{"formula": "splitting of surface-bound MoBr into adsorbed molybdenum and bromine atoms on Mo(111)", "xc": "rev-vdW-DF2", "remark": "this method missed its lab check; only an estimate, as no saddle converged", "activation barrier from the adsorbed reactant [eV]": 0.29}
{"formula": "H2_ads → 2 H_ads on Rh(111) (NH precoverage = 7.9 nm⁻²)", "case": "lateral cell area: 1.01 nm²", "xc": "RPBE//rev-vdW-DF2", "remark": "the layer rearranges into a higher form than its reference, and a lower one may exist", "activation barrier from the adsorbed reactant [eV]": 0.67, "reverse activation barrier from the separately adsorbed products [eV]": 0.32, "energy of the transition state relative to the gas-phase reactant [eV]": 0.69}